Computed values

Compound  Symmetry  Functional  λ⟨ω²⟩ (r2SCAN) [meV²]  α²F-weighted log-average phonon energy from r2SCAN [meV]
Sc6As5Se  C2/m  r2SCAN  96  24.5
Pb2La4ICl2  P-3m1  r2SCAN  33  8.9